rev-vdW-DF2 on r²SCAN+rVV10 geometries gives one Ar atom on free-standing pristine monolayer InSe (remark: r2SCAN+rVV10 missed its lab check on the few such cases measured; partly strain, at r2SCAN+rVV10's lattice constant) an energy relative to the free gas (at the transition state for passing through) of 4.78 eV, a barrier to pass through the sheet from its physisorption well of 4.86 eV and a barrier from its well within the opening to the highest point of its way through of 2.55 eV.
rev-vdW-DF2 gives Rh(C2H4)2Cp adsorbed on Rh(111) precovered with 5.1 H per nm² (supercell area of 1.57 nm²) a shortest bond from adsorbate C to surface Rh of 2.17 Å, a longest Rh-C bond length within the adsorbate of 2.39 Å and a longest C-C bond length within the adsorbate of 1.48 Å.
r2SCAN gives a regular Si-Si bond with added 2 H near the interface of nitrided SiO2 on Si(001) (z = 1.2 Å into Si, with z = 0 at interface 1) (remark: one site in one model; this method missed its lab check) a Si-H bond length (charge state 0) of 1.502 Å, a harmonic Si-H stretch wavenumber (charge state 0) of 2085 cm-1, an anharmonic Si-H stretch wavenumber (charge state 0) of 2003 cm-1, a harmonic Si-D stretch wavenumber (charge state 0) of 1500 cm-1 and an anharmonic Si-D stretch wavenumber (charge state 0) of 1458 cm-1.
r2SCAN gives interstitial H near the interface of SiO2 on the polar faces of GaN (4.8 Å into the GaN from interface 2, the N face, (000-1), of GaN against SiO2, bonded to 1 N at charge +1, bonded to 3 Ga at charge -1) (remark: one site in one model; the same calculation in HSE06 missed its lab check) a transition level above valence band of GaN (+1/-1) of 2.21 eV.
r²SCAN+rVV10//rev-vdW-DF2 predicts that loss of one Cl atom from adsorbed SiClCH3 to the surface, forming SiCH3* and Cl*, on Si-terminated NbSi2(10-12) (remark: not checked against measurements) has a reaction energy (each species adsorbed separately) of -0.88 eV.
transition-state theory on HSE06-D3(BJ)//r²SCAN+rVV10 (no better than guessing on published processes) gives the initial uptake of GeH4 with no inhibitor on unpassivated Si(100) with a p(2×2) asymmetric-dimer structure compared to a-HfO2 with 6.7 OH sites per square nanometer (precursor gas at 10 Pa) (remark: r2SCAN+rVV10 missed its lab check on sticking probabilities; first steps on ideal surfaces, not a film's selectivity; one patch of a glass that a learned potential made; the limits are for a further step that takes 1 s or no time; this approach missed its lab check on selectivity; uptake on bare Si may be too low) a lower limit of log10 of the uptake rate on bare Si over that on HfO2 (400 °C) of 5.7, a lower limit of log10 of the uptake rate on bare Si over that on HfO2 (500 °C) of 5.1, a lower limit of log10 of the uptake rate on bare Si over that on HfO2 (600 °C) of 4.3, a upper limit of log10 of the uptake rate on bare Si over that on HfO2 (400 °C) of 10.7, a upper limit of log10 of the uptake rate on bare Si over that on HfO2 (500 °C) of 9.4 and a upper limit of log10 of the uptake rate on bare Si over that on HfO2 (600 °C) of 8.1.
detailed balance with unit sticking on optB88-vdW//rev-vdW-DF2 predicts that N2 adsorbed on the Al/Ir-terminated IrAl(110) surface (remark: the same calculation in rev-vdW-DF2 missed its lab check on binding energies) has a log10 of the desorption rate constant in s⁻¹ (200 °C) of 10.3, a log10 of the desorption rate constant in s⁻¹ (300 °C) of 11.1 and a log10 of the desorption rate constant in s⁻¹ (400 °C) of 11.7.
ωB97X-D3(BJ) predicts that the transition state of the gas-phase protolysis Pt(CH3)2(cod) + HCOOH → Pt(HCOO)(CH3)(cod) + CH4 (singlet path; cod: 1,5-cyclooctadiene) has a H-C distance (forming bond) of 1.30 Å and a H-C Mayer bond order (forming bond) of 0.57.
r²SCAN-D4//ωB97X-D3(BJ) gives gaseous MeNH2 (name: methylamine) (remark: this method's mean absolute error is over its lab check's limit) a vertical ionization energy of 9.43 eV.
PBEsol ΔSCF on r²SCAN+rVV10 geometries gives a surface In atom (bonded to 3 P; 0.7 Å below the surface's top heavy atom; one of 6 alike) of bare InP(110) (remark: its calibration, in a metal, may not carry over) a core-level In 3d5/2 binding energy (from the vacuum level, calibrated to one measured line) of 449.40 eV.
HSE06 predicts that Os(Zr) in monoclinic ZrO2 (space group P21/c) (M_tot = 1 μ_B at q = -3, M_tot = 0 μ_B at q = -4, metastable state at q = -3) (remark: one charge is never the lowest (negative U); the host also self-traps holes; such energies were too low in their lab check) has a vertical emission energy if radiative (hole capture at charge -4) of 3.25 eV and a vertical photoionization energy (hole release from charge -3) of 5.03 eV.
ωB97X-D3(BJ) gives the vapor-phase ligand metathesis of Rh(CH2CHCH2)3 with AlI3 giving Rh(CH2CHCH2)2I and Al(CH2CHCH2)I2 a Rh-I distance (new bond in the first product) of 2.64 Å, a Rh-I Mayer bond order (new bond in the first product) of 0.83, a Hirshfeld charge on the Rh in the first product of 0.30 e, a Al-C distance (new bond in the second product) of 1.95 Å, a Al-C Mayer bond order (new bond in the second product) of 1.57 and a Hirshfeld charge on the Al in the second product of 0.38 e.
HSE06 (relaxed in HSE06) gives interstitial Cl in amorphous In-Ga-Zn oxide (In:Ga:Zn = 5:1:3) (at a site where it rests at charge -1 as a chloride ion, with Cl bonded to Zn at 2.49 Å, Zn at 2.72 Å, In at 2.74 Å, Fermi level at the conduction band minimum, against ½Cl2) (remark: a learned potential made the glass; not checked against measurements; one site in one model) a formation energy (charge -1) of -0.20 eV.
r²SCAN on r²SCAN+rVV10 geometries gives a surface Ir atom (bonded to 9 Ir, and to Sn of the adsorbate; 0.1 Å above the adsorbate-free surface's top heavy atom) beside reacted SnCl4 (split into Cl3Sn (on Ir) and Cl (on Ir)) on uncovered (111) face of iridium (areal coverage of 0.98 per square nanometer) (remark: other products may be lower) a Bader charge of Ir (ground state) of -0.31 e and a Bader charge of Ir (with the core hole, counting its charge) of -0.44 e.
LC-ωPBE-D3(BJ)/SMD//B3LYP-D4 with no outer waters predicts that the aqueous conversion of [Zr(C3H2O4)(OH)2(H2O)3] (distorted pentagonal bipyramidal, singlet, ligand bound by 2 carboxyl O) to [Zr(C3H2O4)(OH)2(H2O)2] (octahedral, singlet, ligand bound by 2 carboxyl O) (balanced by liquid water; ligand, in any protonation state: malonate) (remark: not checked against measurements) has a standard Gibbs energy change at 25 °C of -13.6 kJ/mol.
B2GP-PLYP-D3(BJ)//ωB97X-D3(BJ) predicts that the gas-phase dissociative ionization e⁻ + GaH2(SMe) → GaH(SMe)⁺ + H + 2 e⁻ (remark: not checked against measurements) has a thermochemical threshold energy at 0 K of 10.10 eV.
RPBE//r²SCAN+rVV10 gives the reaction LaBr2* + F* + SiBr4(g) → LaBr3* + SiFBr3(g) at a top La atom (originally bonded to 9 F) on LaF3 (0001) surface (1.33 nm² supercell) (remark: not checked against measurements) a reaction energy of the ligand's uptake of -0.30 eV.
r²SCAN + Landauer transport predicts that Si substituting for Al at the Σ7 (321)[-111] symmetric tilt grain boundary in CsCl-type NiAl (1.09 solute atoms per nm²) (remark: this method missed its lab check on pure metals' clean boundaries; may not be converged) has a specific resistance added to the clean boundary's of 0.029 fΩ m², a specific resistance of 0.769 fΩ m², a mean electron reflection probability of 44.5 % and a Landauer conductance per area of 0.5789 ×10¹⁵ S/m².
HSE06 on r²SCAN geometries gives an O atom (bonded to 2 Ga and 1 Zn at 1.83 to 2.01 Å) in amorphous InGaZnO4 with a low mass density of 5.24 g cm⁻³ (sample 7, generated by quenching, no defect introduced) (remark: such values missed their lab check; a learned potential made the glass) a quadrupole coupling C_Q of ¹⁷O of 5.26 MHz.
PBEsol + Landauer transport predicts that the Σ31 (651)[-111] symmetric tilt grain boundary in fcc Al (remark: the same calculation in r2SCAN missed its lab check) has a specific resistance of 0.294 fΩ m², a mean electron reflection probability of 29.9 % and a Landauer conductance per area of 1.020 ×10¹⁵ S/m².
r²SCAN-D4/SMD//B3LYP-D4 with 12 explicit outer waters gives the equilibrium [RuF4(H2O)2](aq) + F⁻(aq) ⇌ [RuF5(H2O)]⁻(aq) + H2O (remark: the same calculation in ωB97M-V/SMD missed its lab check; the method's mean absolute error on like measurements is 1.9 log units) a log10 of the binding constant at 25 °C of -0.3.
r2SCAN gives a Ga atom (bonded to 4 O; 1.91 Å from the defect) at an O vacancy (charge +2; the missing O was bonded to 3 Ga; nearest metals Ga at 1.9 Å, Ga at 2.0 Å, Ga at 2.1 Å, Ga at 2.7 Å and Ga at 2.9 Å) in amorphous Ga2O3 (remark: such values missed their lab check; a learned potential made the glass; the sign means little, as η is near 1) a quadrupole coupling C_Q of ⁷¹Ga of -14.0 MHz and a field-gradient asymmetry η of 0.97.
ωB97X-D3(BJ) predicts that gaseous GaH3(AsH3)⁻ (doublet, in loosely held pieces, anion of: (arsine)trihydridogallium) has a zero-point energy of 1.069 eV, a lowest harmonic wavenumber of 31 cm-1 and a highest harmonic wavenumber of 2242 cm-1.
rev-vdW-DF2//r²SCAN+rVV10 predicts that the reaction Ru(tmm)(CO)3 → Ru(tmm)(CO)2* + CO* (Ru(tmm)(CO)3 = tricarbonyl(trimethylenemethane)ruthenium) at a full inhibitor layer of 1-octanethiol (bound by OctSH → C8H17S* + ½ H2; 6.1 per nm²) on clean (111) facet of Cu (surface cell area 1.48 nm²) (remark: not checked against measurements; a surface atom is drawn up, over an unknown barrier; an inhibitor lifts off the surface, over an unknown barrier; from a constrained structure, not a true saddle; includes a rearrangement of the surface; the inhibitors move aside, over an unknown barrier) has a transition-state energy (relative to the separated reactants) of 5.01 eV, an activation barrier (from the adsorbed state) of 5.29 eV and a shift of the transition-state energy by the inhibitor (inhibited less uninhibited surface, each at its best site) of 5.08 eV.
rev-vdW-DF2 gives cyclic C(CH2CH3)(O)CHCHCHCHCH adsorbed on the Ru(0001) surface (remark: this method missed its lab check) a formation energy (against CH4(g), H2O(g) and H2(g)) of 5.63 eV.
a collision-limit estimate on ωB97M-V//PBE0-D3(BJ) with Lindemann falloff predicts that the gas-phase reaction Al(CH3CH(CH3)O)I2 → Al(CH3CH(CH3)O)I + I (remark: not checked against measurements) has a log10 of an upper bound on the rate constant in s⁻¹ (300 °C, in 100 Pa of N2) of -13.2.
PBE0-D3(BJ)//ωB97X-D3(BJ) gives the gas-phase dissociative ionization e⁻ + Ru(allyl)Br(CO)2 → Ru(allyl)Br(CO) + CO⁺ + 2 e⁻ (remark: not checked against measurements) a thermochemical threshold energy at 0 K of 15.29 eV.
LAK gives CaCu2P2 (space group I4/mmm) (r2SCAN structure) a ballistic conductance per area (across the (001) plane) of 0.219 ×10¹⁵ S/m², a ballistic conductance per area (across the (100) plane) of 0.196 ×10¹⁵ S/m², a ballistic conductance per area (across the (110) plane) of 0.202 ×10¹⁵ S/m², a ballistic conductance per area (across the (101) plane) of 0.203 ×10¹⁵ S/m² and a ballistic conductance per area (across the (111) plane) of 0.206 ×10¹⁵ S/m².
r²SCAN+rVV10 gives ZrO2:Al (6.25 cat%) in the monoclinic P21/c phase with compensating V_O on 1.56% of sites (epitaxially strained to the (001) plane of the polar phase at +2% biaxial strain, in its own lowest-energy orientation, single Zr30Al2O63 SQS) an effective coordination number of Al of 5.1, a mean bond length of Al of 1.916 Å, an effective coordination number of Zr of 6.5, a mean bond length of Zr of 2.132 Å, an effective coordination number of O of 3.3 and a mean bond length of O of 2.118 Å.
LC-ωPBE-D3(BJ)/SMD//B3LYP-D4 with no outer waters predicts that the aqueous equilibrium [Y(H2O)8]³⁺ + H3SiO4⁻ ⇌ [Y(H3SiO4)(H2O)7]²⁺ + H2O (ligand, in any protonation state: silicate) (remark: the same calculation in ωB97M-V/SMD missed its lab check; the method's mean absolute error on like measurements is 8.8 log units) has a log10 of the binding constant at 25 °C of 12.1.
PBEsol on r²SCAN+rVV10 geometries gives a freestanding polar orthorhombic (Pmn2_1) HfO2 (011) slab with 5 cation layers (indexed on a 3.4 × 5.1 × 3.8 Å cell, with 2 H2O taken up on each face per 43 Å² cell, faces named by its polarization as cut) (remark: the same calculation in r2SCAN+rVV10 missed its lab check; the film left that phase as it relaxed, and what it became depends on the search; rough, as the bare film leaves this phase) an energy change from the bare film (per H2O taken up, negative if favorable) of -1.379 eV.
LAK on r²SCAN geometries gives an O atom (bonded to 2 In, 1 Ga and 1 Zn; 3.90 Å from the defect) at interstitial H (charge +1; as a hydroxyl; nearest metals Ga at 2.4 Å, Zn at 2.7 Å, In at 2.7 Å, Ga at 2.8 Å and In at 3.0 Å) in amorphous In-Ga-Zn oxide (In:Ga:Zn = 1:2:1) (remark: such values missed their lab check; a learned potential made the glass) a quadrupole coupling C_Q of ¹⁷O of -1.85 MHz.